First-principles data

We ran DFT-PBEsol on triclinic Cs$_3$La$_3$S$_4$Te$_2$ (#1) and found that its ⟨ε$_∞$⟩ is 5.383 and its orientationally averaged refractive index in the long-wavelength limit is 2.320.
We ran DFT (LDA) on rhombohedral Br$_6$KNaPbSn (#146) (remark: doubtful) and found that its ⟨ε$_∞$⟩ is 4.453 and its orientationally averaged refractive index in the long-wavelength limit is 2.110.
When tetragonal Be$_4$CsP$_3$ (#123) (uniaxial strain ε = +2% along [100]) is calculated with DFT (r2SCAN) (remark: doubtful), the ⟨ε$_∞$⟩ is 7.360 and the orientationally averaged refractive index in the long-wavelength limit is 2.713.
We ran DFT-PBEsol on orthorhombic AuNaRbSb (#40) (remark: doubtful) and found that its ⟨ε$_∞$⟩ is 9.770 and its orientationally averaged refractive index in the long-wavelength limit is 3.126.
When cubic InLiPdZr (#216) is calculated with DFT-PBEsol (remark: doubtful), the ⟨ε$_∞$⟩ is 21.58, the lattice thermal conductivity at 300 K, averaged over x, y and z is 10.54 W m⁻¹ K⁻¹, the isotopically pure lattice thermal conductivity κ$_{pure}$ at 300 K, averaged over x, y and z is 11.14 W m⁻¹ K⁻¹ and the orientationally averaged refractive index in the long-wavelength limit is 4.645.
When InAl2N3 (P3m1) is calculated with r2SCAN+D4, the ⟨ε$_∞$⟩ is 5.132 and the orientationally averaged refractive index in the long-wavelength limit is 2.265.
We ran SOGGA11 on CdHgS2 (Pmc21) (remark: doubtful) and found that its ⟨ε$_∞$⟩ is 6.072 and its orientationally averaged refractive index in the long-wavelength limit is 2.464.
When AlF3 (triclinic) is measured, the refractive index is 1.38 (at 589 nm). We ran DFT-PBEsol on ReO3-type AlF$_3$ and found that its ⟨ε$_∞$⟩ is 1.927, its orientationally averaged refractive index in the long-wavelength limit is 1.388 and its refractive index difference n$_e$ − n$_o$ is 0.000.